{"compound": "a-InGaZnO (In:Ga:Zn = 1:2:1)", "system": "O atom (bonded to 1 In, 1 Ga and 1 Zn; 3.30 Å from the defect) at interstitial H (charge -1; as H on metal; nearest metals Ga at 1.6 Å, Zn at 2.1 Å, In at 2.8 Å, Zn at 3.0 Å and Zn at 3.2 Å)", "method": "HSE06 on r2SCAN geometries", "remark": "such values missed their lab check; a learned potential made the glass; usually not the lowest form at this charge", "C_Q(¹⁷O) [MHz]": 4.42}
{"compound": "indium gallium oxide (amorphous, 1 In per 2 Ga)", "system": "O atom (bonded to 2 In and 1 Ga; 2.67 Å from the defect) at interstitial H (charge -1; as H on metal; nearest metals Ga at 1.6 Å, In at 1.9 Å, Ga at 2.9 Å, Ga at 3.3 Å and In at 3.6 Å)", "method": "LAK on r2SCAN geometries", "remark": "such values missed their lab check; a learned potential made the glass; usually not the lowest form at this charge", "C_Q(¹⁷O) [MHz]": 4.10}
{"compound": "indium gallium oxide (amorphous, 3 In per 1 Ga)", "system": "O atom (bonded to 2 In and 1 Ga; to 3 In and 1 Ga without the defect; 2.76 Å from the defect) at an O vacancy (charge +2; the missing O was bonded to 2 In and 1 Ga; nearest metals Ga at 2.0 Å, In at 2.5 Å, In at 3.0 Å, In at 3.2 Å and Ga at 3.4 Å)", "method": "HSE06 on r2SCAN geometries", "remark": "such values missed their lab check; a learned potential made the glass; includes a lasting rearrangement of the glass; the sign means little, as η is near 1", "C_Q(¹⁷O) [MHz]": 5.32}
{"compound": "a-InGaZnO (In:Ga:Zn = 3:2:1)", "system": "O atom (bonded to 3 In and 1 Zn at 1.92 to 2.44 Å), melt-quench model no. 4, without defects", "method": "r2SCAN meta-GGA", "remark": "such values missed their lab check; a learned potential made the glass", "C_Q(¹⁷O) [MHz]": -2.60, "EFG asymmetry parameter η": 0.61}
{"compound": "gallium zinc oxide (amorphous, 5 Ga per 1 Zn)", "system": "O atom (bonded to 3 Ga and 1 Zn at 1.90 to 2.13 Å), melt-quench model no. 7, without defects", "method": "HSE06 on r2SCAN geometries", "remark": "such values missed their lab check; a learned potential made the glass; the sign means little, as η is near 1", "C_Q(¹⁷O) [MHz]": -2.40}
{"compound": "indium gallium oxide (amorphous, 2 In per 1 Ga)", "system": "O atom (bonded to 5 In at 2.16 to 2.60 Å), melt-quench model no. 3, without defects", "method": "r2SCAN meta-GGA", "remark": "such values missed their lab check; a learned potential made the glass", "C_Q(¹⁷O) [MHz]": 1.92, "EFG asymmetry parameter η": 0.36}
{"compound": "indium zinc oxide (amorphous, 1 In per 5 Zn)", "system": "O atom (bonded to 3 Zn; 2.91 Å from the defect) at interstitial H (charge -1; as H on metal; nearest metals Zn at 1.7 Å, Zn at 1.7 Å, Zn at 2.1 Å, Zn at 2.6 Å and In at 3.1 Å)", "method": "LAK on r2SCAN geometries", "remark": "such values missed their lab check; a learned potential made the glass; usually not the lowest form at this charge", "C_Q(¹⁷O) [MHz]": 4.24}
{"compound": "a-InGaZnO (In:Ga:Zn = 3:1:2)", "system": "O atom (bonded to 2 In, 1 Ga and 1 Zn; 2.53 Å from the defect) at an O vacancy holding one H (charge +1; as H on metal; the missing O was bonded to 3 In and 1 Ga; nearest metals Ga at 1.9 Å, In at 2.2 Å, In at 2.3 Å, In at 2.7 Å and Zn at 3.0 Å)", "method": "LAK on r2SCAN geometries", "remark": "such values missed their lab check; a learned potential made the glass", "C_Q(¹⁷O) [MHz]": 4.09}
{"compound": "a-InGaZnO (In:Ga:Zn = 2:3:1)", "system": "O atom (bonded to 1 In and 2 Ga; 2.99 Å from the defect) at an O vacancy (charge 0; the missing O was bonded to 1 In and 2 Ga; nearest metals Ga at 1.5 Å, In at 1.9 Å, Ga at 2.4 Å, Ga at 3.3 Å and Ga at 3.7 Å)", "method": "LAK on r2SCAN geometries", "remark": "such values missed their lab check; a learned potential made the glass", "C_Q(¹⁷O) [MHz]": 2.71}
{"compound": "a-InGaZnO (In:Ga:Zn = 1:4:1)", "system": "O atom (bonded to 2 In and 2 Ga; 3.51 Å from the defect) at an O vacancy (charge 0; the missing O was bonded to 1 In, 1 Ga and 2 Zn; nearest metals Zn at 1.7 Å, In at 1.7 Å, Zn at 1.8 Å, Ga at 2.4 Å and Ga at 3.6 Å)", "method": "r2SCAN meta-GGA", "remark": "such values missed their lab check; a learned potential made the glass", "C_Q(¹⁷O) [MHz]": -2.99, "EFG asymmetry parameter η": 0.34}
{"compound": "gallium zinc oxide (amorphous, 1 Ga per 1 Zn)", "system": "O atom (neighbours Ga at 1.85 Å (which has 4 O), Ga at 1.86 Å (4 O), Zn at 2.10 Å (3 O); 3.36 Å from the defect) at an O vacancy (charge 0; the missing O was bonded to 2 Ga and 1 Zn; nearest metals Ga at 1.6 Å, Zn at 1.7 Å, Ga at 2.8 Å, Zn at 3.0 Å and Ga at 3.2 Å)", "method": "LAK on r2SCAN geometries", "remark": "such values missed their lab check; a learned potential made the glass", "C_Q(¹⁷O) [MHz]": 5.39, "EFG asymmetry parameter η": 0.26}
{"compound": "indium gallium oxide (amorphous, 1 In per 5 Ga)", "system": "O atom (bonded to 4 Ga at 1.86 to 2.07 Å), melt-quench model no. 6, without defects", "method": "r2SCAN meta-GGA", "remark": "such values missed their lab check; a learned potential made the glass", "C_Q(¹⁷O) [MHz]": -2.63, "EFG asymmetry parameter η": 0.14}